First-principles data

formula	case	theory	remark	kinetic energy left in the outward centre-of-mass motion of SiFO(OH) once free of the surface, estimated for a recoil of 18.65 eV [eV]	kinetic energy left in the outward centre-of-mass motion of SiFO(OH) once free of the surface, estimated for a recoil of 19.68 eV [eV]
reconstructed amorphous SiO2 surface with free OH, with 0.7 HF/nm² added	recoil ejection of SiF(OH) from the surface, SiF(OH) launched as a whole along the outward normal, its Si having 2 bonds to surface O and lying 1.39 Å below the outermost atom, 1.45 nm² surface cell, T = 0 K	r2SCAN molecular dynamics	not checked against measurements; a learned potential made the glass	0.29	1.20